First-principles data

compound; system; functional; remark; minimum bond distance r_min(Ru–Al) [Å]; maximum bond distance r_max(Ru–Al) [Å]; minimum Ru–Ru bond length [Å]; longest Ru–Ru bond [Å]; surface–adsorbate Ru–O bond length [Å]; surface–adsorbate Ru–C bond length [Å]
clean RuAl(110); "surface Ru atom (bonded to 6 Al and 4 Ru, and to O and C of the adsorbate; 0.1 Å above the adsorbate-free surface's top heavy atom; one of 2 alike) beside reacted tricarbonyl(2,3-dimethylbutadiene)ruthenium (split into C8H10O2Ru (on Al and Ru) and CO (on Ru)), coverage 1.00 per nm²"; r2SCAN+rVV10; other products may be lower; 2.52; 2.64; 2.93; 3.04; 2.20; 2.31